Calculated properties

Formula  Symmetry  Theory  Lattice parameter a [Å]  Unit-cell edge length c [Å]  Density ρ [g cm⁻³]  Average distance from each atom to its closest neighbor [Å]  Mean bond length at the W site for 5-fold coordination [Å]  measured
WO₃  P4/nmm, no. 129  DFT (PBE)  5.366  3.984  6.712  1.841  1.885  a = 5.25, c = 3.915 Å (tetragonal, above 700 °C); WO3 (monoclinic, P21/c): density 7.2 g/cm³